DFT results

LaSc2Si4 [Immm] by r2SCAN -> distance between nearest silicon atoms 2.40 Å, d_NN(Sc–Si) 2.73 Å, d_NN(La–Si) 3.10 Å
tetragonal Ti5Ru4Au [P4/mmm, no. 123] by r2SCAN -> d_NN(Ti–Ru) 2.64 Å, d_NN(Ti–Au) 2.85 Å